Calculated properties

## α-Al2O3 (R-3c), Ca on Al's site next to interstitial H, in its lowest form at each charge
DFT-HSE06 results
remark: not checked against measurements
relaxation volume (charge 0): 14.8 Å³
slope of the formation energy with tensile biaxial strain in the (001) plane (charge 0): -407 meV/%
slope of the formation energy with tensile strain under uniaxial stress along [100] (charge 0, minimum over orientations): -155 meV/%
slope of the formation energy with tensile strain under uniaxial stress along [100] (charge 0, maximum over orientations): -120 meV/%

## amorphous Ga-Zn oxide (Ga:Zn = 1:2), Ga atom (bonded to 4 O; 3.96 Å from the defect) at an O vacancy (charge 0; the missing O was bonded to 1 Ga and 2 Zn; nearest metals Ga at 1.5 Å, Zn at 1.5 Å, Zn at 2.1 Å, Ga at 3.2 Å and Zn at 3.4 Å)
DFT-r2SCAN results
remark: such values missed their lab check; a learned potential made the glass
quadrupole coupling C_Q of ⁷¹Ga: -11.3 MHz
field-gradient asymmetry η: 0.74

## zinc-blende GaAs (F-43m), interstitial tungsten atom (Wᵢ), spin state with total moment 3 μB for defect charge +3 and 2 μB for defect charge +2
DFT-HSE06 results
mass-weighted displacement ΔQ between the charge states (+3/+2): 2.37 amu^½ Å
largest displacement of an atom between the charge states (+3/+2): 0.11 Å

## ordered Hf₀.₅Zr₀.₅O₂ (Pc), silicon–aluminum complex (Si(Hf)–Al(Hf)), ordered alloy, ground-state structure in each charge state
DFT-HSE06 results
remark: not checked against measurements
change in formation energy at a hydrostatic volume change of -1.5% (charge -1, Fermi level at the valence band top): 14 meV
change in formation energy at a hydrostatic volume change of +1.5% (charge -1, Fermi level at the valence band top): -36 meV
change in formation energy at -2% biaxial strain in the (001) plane (charge -1, Fermi level at the valence band top): 40 meV
change in formation energy at +2% biaxial strain in the (001) plane (charge -1, Fermi level at the valence band top): -316 meV
change in formation energy at -1% strain under uniaxial stress along [100] (charge -1, Fermi level at the valence band top): 70 meV
change in formation energy at +1% strain under uniaxial stress along [100] (charge -1, Fermi level at the valence band top): -100 meV

## a-InZnO (In:Zn = 5:1), In atom (bonded to 5 O; 2.69 Å from the defect) at an O vacancy (charge +2; the missing O was bonded to 4 In; nearest metals In at 2.3 Å, In at 2.7 Å, In at 2.7 Å, In at 2.8 Å and In at 3.4 Å)
LAK on r2SCAN geometries results
remark: such values missed their lab check, which had only other elements; a learned potential made the glass
quadrupole coupling C_Q of ¹¹⁵In: 243 MHz

## V_O near the SiO₂/Si(111) interface, 2-coordinated site (all Si) in amorphous SiO₂, 2.2 Å away from interface 2
DFT-HSE06 results
remark: one site in one model; one charge is only metastable; the carrier is trapped on other atoms nearby; its rebonding leaves an atom further out short of a bond; this method missed its lab check
transition level above valence band of Si (+1/0): -0.85 eV
transition level below conduction band of Si (+1/0): 1.97 eV
transition level above valence band of amorphous SiO2 (+1/0): 2.77 eV
transition level below conduction band of amorphous SiO2 (+1/0): 4.70 eV

## an O vacancy near the interface of amorphous SiO2 on monolayer MoS2, 5.1 Å into the amorphous SiO2 from interface 1, at a site bonded to 2 Si
HSE06+D3(BJ) results
remark: one site in one model; not converged with the cell's size; this method missed its lab check
transition level above valence band of monolayer MoS2 (+2/0): 0.16 eV
transition level below conduction band of monolayer MoS2 (+2/0): 1.96 eV
transition level above valence band of amorphous SiO2 (+2/0): 2.89 eV
transition level below conduction band of amorphous SiO2 (+2/0): 4.59 eV

## a bilayer of HfSSe (S-Hf-Se from the bottom) on GaSe in AbbA BcA stacking, sites lettered from the bottom, anions in capitals, strained to a common lattice
HSE06-D3(BJ) on r2SCAN+rVV10 geometries results
remark: not checked against measurements
electrostatic potential step (vacuum above minus below): -49.2 mV

## hydroxylated m-HfO₂(-111) surface with terminal OH, bridging OH and H₂O coverages of 2.3, 2.3 and 2.3 nm⁻², Cl atom (in Cl3Si; bonded to Si) of reacted SiCl4 (split into Cl3Si (on Hf and O) and Cl (with no bond to the surface)), at a coverage of 0.76/nm²
r2SCAN ΔSCF on r2SCAN+rVV10 geometries results
remark: not checked against measurements; other products may be lower
core-level Cl 2p3/2 binding-energy shift (relative to Cl bonded to Si in gaseous SiCl4): -3.58 eV
initial-state part of the Cl 2p3/2 shift (relative to Cl bonded to Si in gaseous SiCl4): -2.36 eV
final-state (screening) part of the Cl 2p3/2 shift (relative to Cl bonded to Si in gaseous SiCl4): -1.22 eV

## cubic Ni₃Si (Pm-3m), solute Nb atoms, Δμi ≤ 0 and vacancy E_f ≥ 0 as the only bounds on the rich limits, no limits from other compounds
PBEsol on r2SCAN geometries results
remark: the same calculation in r2SCAN missed its lab check; this route is in doubt
equilibrium activation energy of diffusion by Ni vacancies, from its most stable site (Ni-rich): 4.59 eV
equilibrium activation energy of diffusion by Ni vacancies, from its most stable site (Si-rich): 1.69 eV

## cubic ZrC (Fm-3m), sheared along [1-10] on (110), cell otherwise free to relax
DFT-r2SCAN results
remark: not checked against measurements; approximate; only a few wavevectors were tested
true stress at the first instability (by a soft phonon): 17.7 GPa
engineering shear strain at the first instability: 10.6 %

## amorphous In2O3, O atom (bonded to 4 In; 3.10 Å from the defect) at an O vacancy (charge +2; the missing O was bonded to 3 In; nearest metals In at 2.2 Å, In at 2.3 Å, In at 2.4 Å, In at 3.1 Å and In at 3.2 Å)
DFT-r2SCAN results
remark: not checked against measurements; a learned potential made the glass; without the cell's charged background, about 0.2 eV higher per unit of positive charge; with the core hole its sign may differ
initial-state O 1s binding-energy shift (relative to its element's mean in the defect-free film): 0.48 eV
initial-state O 1s binding-energy shift (relative to the same atom without the defect): 0.12 eV

## tetragonal P42/nmc Hf₀.₅Zr₀.₅O₂ with Mg and Ta substituting 3.12% and 6.25% of the cations, respectively, 0 GPa, Zr₁₅Hf₁₄Ta₂MgO₆₄ quasirandom supercell, single configuration
r2SCAN+rVV10 results
remark: the tetragonal cell is distorted, and is tetragonal only on average
effective coordination number of Mg: 5.1
mean bond length of Mg: 2.093 Å
effective coordination number of O: 3.2
mean bond length of O: 2.128 Å

## the reaction H2O* → OH* + H* on Ru(0001) precovered with 1.3 cod per nm², 1.59 nm² cell, cod: 1,5-cyclooctadiene
rev-vdW-DF2 results
remark: this method missed its lab check on clean surfaces' barriers; any barrier to entering the layer is left out
energy of the transition state relative to the gas-phase reactant: 0.13 eV

## thermal ALD of CoAl on Al/Co-terminated CoAl(110) from Co(tmeda)Cl2, then AlCl3, then H2, doses: 10 Pa for 2 s then 100 Pa for 10 s then 100 Pa for 10 s, with 5 s purges, tmeda: tetramethylethylenediamine
a mean-field microkinetic model on optB88-vdW//rev-vdW-DF2 (worse than guessing on published processes) results
remark: this model missed its lab check; the model has no sink for the precursor's carbon, so any that stays limits growth; no growth of CoAl; that may be false, as this functional puts deposition too far uphill; not yet steady
net Al growth per cycle (100 °C): 0.00 atoms/nm²
net Co growth per cycle (100 °C): 0.0066 atoms/nm²

## gaseous Ga(OH)2, name: dihydroxogallium
G0W0@ωB97X-D3(BJ)//ωB97X-D3(BJ) results
remark: not checked against measurements
binding energy of occupied level 7 (counted from the highest, with levels of like energy grouped): 15.8 eV
binding energy of occupied level 8 (counted from the highest, with levels of like energy grouped): 17.4 eV
binding energy of occupied level 9 (counted from the highest, with levels of like energy grouped): 26.8 eV
binding energy of occupied level 10 (counted from the highest, with levels of like energy grouped): 30.6 eV

## clean monoclinic ZrO₂(-111) surface, F atom (in C4F4; bonded to C, and to Zr of the surface) of reacted hexafluorobutadiene (split into C4F4 (on O and Zr) and 2 × F (on Zr)), at a coverage of 0.75/nm²
HSE06 ΔSCF on r2SCAN+rVV10 geometries results
remark: not checked against measurements; other products may be lower
core-level F 1s binding-energy shift (relative to F bonded to C in gaseous C4F6, F-C 1.31 Å): -3.22 eV

## 2H-MoS₂, tungsten–carbon complex (W(Mo)–C(S)), polytype 2H, measured unit-cell dimensions, charge q = 0
DFT-r2SCAN results
Bader charge of S (one atom 2.3 Å from the defect's centre): -0.58 e
Bader charge of Mo (mean over 2 atoms 2.4 Å from the defect's centre): 1.32 e
Bader charge of S (mean over 2 atoms 2.6 Å from the defect's centre): -0.65 e
Bader charge of S (mean over 2 atoms 3.1 Å from the defect's centre): -0.66 e
Bader charge of Mo (mean over 2 atoms 3.3 Å from the defect's centre): 1.26 e
Bader charge of S (one atom 3.4 Å from the defect's centre): -0.63 e

## rutile SnO₂, indium–indium complex (In(Sn)–In(Sn)), charge -1, spin 1/2, about Cs symmetry, nucleus: In with 6 O at 2.06 to 2.21 Å, part of the defect, 2.21 Å from the atom with the most spin
DFT-HSE06 results
quadrupole coupling eQVzz/h of ¹¹⁵In: -108 MHz
field-gradient asymmetry η: 0.83
net spin on the atom (in its Voronoi cell): -0.004 electrons
net s spin on the atom (in its PAW sphere): -0.003 electrons
net p spin on the atom (in its PAW sphere): -0.005 electrons
net d spin on the atom (in its PAW sphere): -0.001 electrons

## α-cristobalite SiO2(101) with 4.9 single silanols per nm², O atom (in C8H24GeO2SbSi2; bonded to C and Ge; accepting an H bond from O; one of 2 alike) of the adsorbed product of the step O-Ge(OMe)3* + Sb(SiMe3)3 → O-Ge(OMe)2(Sb(SiMe3)2)* + SiMe3(OMe) (earlier: Ge(OMe)4 binds at O-H and loses OMe as MeOH), coverage 0.61 per nm²
r2SCAN on r2SCAN+rVV10 geometries results
remark: the product may have lower forms
Bader charge of O (ground state): -1.19 e
range of the initial-state O 1s shifts over the like atoms (highest less lowest): 0.06 eV

## gas-phase dissociative ionization e⁻ + PhPO3H2 → Ph + PO(OH)2⁺ + 2 e⁻, parent molecule: phenylphosphonic acid
CCSD(T)//ωB97X-D3(BJ) results
remark: not checked against measurements
thermochemical threshold energy at 0 K: 12.47 eV

## cubic Mo₃Si (Pm-3n), freestanding (100) thin film (t = 1.16 nm), 9-layer slab, Mo/Si-terminated on both sides, transport along the lower-conductivity in-plane <100> direction at 300 K
PBEsol + non-self-consistent spin-orbit coupling on rescaled r2SCAN geometries results
remark: not checked against measurements
ballistic conductance per width (Fermi level shifted by -0.2 eV): 9.41 G₀/nm
ballistic conductance per width (Fermi level shifted by -0.1 eV): 10.5 G₀/nm
ballistic conductance per width (Fermi level shifted by +0.1 eV): 9.95 G₀/nm
ballistic conductance per width (Fermi level shifted by +0.2 eV): 9.87 G₀/nm

## amorphous In-Zn oxide (In:Zn = 2:1), O atom (bonded to 4 In; 2.72 Å from the defect) at interstitial H (charge +1; as a hydroxyl; nearest metals In at 2.6 Å, In at 2.6 Å, In at 2.9 Å, In at 3.4 Å and In at 3.5 Å)
LAK on r2SCAN geometries results
remark: such values missed their lab check; a learned potential made the glass
quadrupole coupling C_Q of ¹⁷O: 2.93 MHz

## SiHI2 adsorbed on Si-terminated tetragonal WSi2(112) precovered with 5.6 I per nm², 1.24 nm² cell
RPBE//rev-vdW-DF2 results
remark: the same calculation in rev-vdW-DF2 missed its lab check on clean surfaces; the surface itself rearranges; the layer rearranges into a higher form than its reference, and a lower one may exist; the layer has a lower arrangement that the search missed; may include a further rebuilding of the surface
formation energy (against HI(g), SiH4(g) and H2(g)): 0.50 eV